Calculated properties

Formula; Space group; System; Theory; Calculated direct band gap [eV]
Cs2HgClBr3; Immm; (100) surface, 8.2 Å film; LDA; 1.868